According to r²SCAN, hexagonal LaRu3B2 [P6/mmm, hexagonal] has a resistivity rise at 300 K of 0.37 % per K, a resistivity at 77 K of 6.2 μΩ cm, a resistivity of 8nm wire along best of three axes at 300 K of 33 μΩ cm, a current weighted mean free path at 300 K of 3.2 nm, a Drude lifetime at 300 K of 6.5 fs and an electronic thermal conductivity by Wiedemann Franz at 300 K of 20 W/(m K).
According to PBEsol+SOC, hexagonal Sc3IrZn3Ge2 [P-62m, hexagonal] has a resistivity rise at 300 K of 0.36 % per K, a resistivity at 77 K of 8.4 μΩ cm, a resistivity of 8nm wire along best of three axes at 300 K of 73 μΩ cm, a current weighted mean free path at 300 K of 4.9 nm, a Drude lifetime at 300 K of 10 fs and an electronic thermal conductivity by Wiedemann Franz at 300 K of 14 W/(m K).
According to r²SCAN, hexagonal Nb5Si3B [P63/mcm, hexagonal] has a resistivity rise at 300 K of 0.40 % per K, a resistivity at 77 K of 4.2 μΩ cm, a resistivity of 8nm wire along best of three axes at 300 K of 50 μΩ cm, a current weighted mean free path at 300 K of 4.5 nm, a Drude lifetime at 300 K of 9.8 fs and an electronic thermal conductivity by Wiedemann Franz at 300 K of 19 W/(m K).
At the PBEsol+SOC level, ε-Cu3Sn [Pmmn] shows a resistivity rise at 300 K of 0.35 % per K, a resistivity at 77 K of 1.1 μΩ cm, a resistivity of 8nm wire along best of three axes at 300 K of 16 μΩ cm, a current weighted mean free path at 300 K of 17 nm, a Drude lifetime at 300 K of 15 fs and an electronic thermal conductivity by Wiedemann Franz at 300 K of 120 W/(m K).
At the r²SCAN level, tetragonal NiCuZn2 [P4/mmm, tetragonal] shows a resistivity rise at 300 K of 0.36 % per K, a resistivity at 77 K of 0.83 μΩ cm, a resistivity of 8nm wire along best of three axes at 300 K of 13 μΩ cm, a current weighted mean free path at 300 K of 18 nm, a Drude lifetime at 300 K of 18 fs and an electronic thermal conductivity by Wiedemann Franz at 300 K of 140 W/(m K).
According to r²SCAN, BaAg5 [P6/mmm] has a resistivity rise at 300 K of 0.34 % per K, a resistivity at 77 K of 4.8 μΩ cm, a resistivity of 8nm wire along best of three axes at 300 K of 20 μΩ cm, a current weighted mean free path at 300 K of 7.5 nm, a Drude lifetime at 300 K of 8.5 fs and an electronic thermal conductivity by Wiedemann Franz at 300 K of 34 W/(m K).
At the r²SCAN level, orthorhombic La2Mg4RhAg [Amm2, orthorhombic] shows a resistivity rise at 300 K of 0.35 % per K, a resistivity at 77 K of 9.5 μΩ cm, a resistivity of 8nm wire along best of three axes at 300 K of 42 μΩ cm, a current weighted mean free path at 300 K of 5.1 nm, a Drude lifetime at 300 K of 11 fs and an electronic thermal conductivity by Wiedemann Franz at 300 K of 15 W/(m K).
At the r²SCAN level, orthorhombic TmRuGe [Pnma, orthorhombic] shows a resistivity rise at 300 K of 0.35 % per K, a resistivity at 77 K of 12 μΩ cm, a resistivity of 8nm wire along best of three axes at 300 K of 53 μΩ cm, a current weighted mean free path at 300 K of 2.5 nm, a Drude lifetime at 300 K of 7.0 fs and an electronic thermal conductivity by Wiedemann Franz at 300 K of 11 W/(m K).